Computed values

According to r2SCAN, KLiMoO4 (lithium potassium molybdate) (P63) has an average volume per atom of 17.2 Å3/atom.
According to r2SCAN, Fe15Ni (R-3m) has an average volume per atom of 11.7 Å3/atom.